Simulation summary

crystal	space group	method	remark	result
orthorhombic Ba2CaGaTe4I	Cmc2_1, no. 36	r2SCAN	-	formation energy -1.59 eV/atom
monoclinic potassium silver fluoride (KAgF4)	C2/m, no. 12	HSE06	-	computed least direct gap 4.10 eV
monoclinic lithium manganese oxide (Li2Mn3O6)	C2/m, no. 12	r2SCAN	-	largest atomic moment 3.17 μB; magnetisation 0.00 T; lead of parallel spins over the best other order -56 meV per magnetic atom
Cs2MnF5	Cmc21	r2SCAN+U+rVV10	the magnetic order is undecided	net magnetic moment 0.50 μB/atom
MnHfF6	Pmn21	r2SCAN+U	-	volume 11.1 Å³/atom
trigonal mercury titanium nitride (Hg2Ti4N3)	P-3m1, no. 164	r2SCAN	-	formation energy -1.34 eV/atom
tetragonal Hf2ZrAu intermetallic	P4_2/mmc, no. 131	r2SCAN	-	formation energy -0.32 eV/atom
hexagonal Cs2Au5 intermetallic	P6_3/mmc, no. 194	r2SCAN	-	net magnetic moment 0.00 μB/atom
Cs2NiCl5	P4/mmm	r2SCAN+U+rVV10	-	density 3.35 g/cm³; energy above competing phases 79 meV/atom
LaHg2MoF6	Fm-3m	r2SCAN+U	-	largest atomic moment 1.79 μB; magnetisation 0.00 T; lead of parallel spins over the best other order -1 meV per magnetic atom
Ca3Fe(SO4)4	Pmm2	r2SCAN	the magnetic order is undecided	net magnetic moment 0.17 μB/atom
cubic UMgPt2 intermetallic	Fm-3m, no. 225	r2SCAN	-	largest atomic moment 2.05 μB; magnetisation 0.00 T; size of the spin polarisation at Fermi level 0.0 %; lead of parallel spins over the best other order -53 meV per magnetic atom